DFT results

Neutral V(Ca) in CaMoSiO₅ (space group C2/c) (32-atom supercell) was studied in HSE06 (remark: doubtful), where its total spin magnetic moment of the cell equals 6 μ_B.

The (100) facet of La₃As₂S (space group Immm) (d_slab = 8.5 Å) was studied in r²SCAN, where its mean density of states in a window of roughly ±0.2 eV centred on EF equals 0.500 states/eV per atom.

A thin film exposing the (110) face of CsSnS₃ (thickness of about 7 Å, with substitution of the outermost S by Se) was studied in HSE06, where its ionization energy equals 5.73 eV.

A thin film exposing the (110) face of Sc₄Ru₃Si (~9 Å thick, indexed on the ordered crystal's axes, outermost Ru replaced by Os) was studied in HSE06, where its mean density of states in a window of roughly ±0.2 eV centred on EF equals 0.565 states/eV per atom.

Within MS0, the (100) facet of MgAg₂SiS₄ (space group I4̄2m) (d_slab = 13.7 Å) is found to have a computed band-gap energy of 1.73 eV.

Within mBEEF, a neutral O vacancy (site 2 of 6) in Ca2AgTeO6 (space group P1) (30-atom cell, from the pure elements) (remark: doubtful: it includes the strain energy of another functional's geometry) is found to have a formation energy of 0.33 eV.

YPt₆Ga (space group P4/mmm) was studied in HISS, where its mean density of states in a window of roughly ±0.4 eV centred on EF equals 0.462 states/eV per atom.

Within r²SCAN, a neutral Mg vacancy (next to 1 S and 3 Se) in MgCdSSe (space group Cm) (36-atom cell) is found to have a total spin magnetic moment of the cell of 2 μ_B and a largest atomic spin magnetic moment of 0.348 μ_B.